First-principles data

1. OH-terminated m-ZrO<sub>2</sub>(-111) (4.5 bridging OH nm⁻²), surface Zr atom (bonded to 6 O, and to O of the adsorbate; 1.7 Å below the adsorbate-free surface's top heavy atom) beside reacted acetic acid (split into C2H3O2 (on Zr) and H (on O)), coverage 0.75 per nm²: HSE06 ΔSCF on r2SCAN+rVV10 geometries (remark: its lab check passed, but had no case like this; other products may be lower; less sure for a transition metal in a compound) Zr 3d5/2 chemical shift referenced to the substrate's own Zr 3d5/2 line 0.16 eV
2. dehydrated amorphous SiO<sub>2</sub> with strained, exposed Si sites and 1.4 free OH/nm², Zr atom (bonded to 4 Cl, and to O of the surface) of intact adsorbed ZrCl4, coverage 0.69 per nm²: HSE06 ΔSCF on r2SCAN+rVV10 geometries (remark: not checked against measurements; one small patch, and a learned potential made the glass; the surface is metastable, as it has a lower form; at best metastable, as a reacted form is lower; less sure for a transition metal in a compound) Zr 3d5/2 CLS relative to Zr coordinated to 4 Cl in an isolated ZrCl<sub>4</sub> molecule -1.04 eV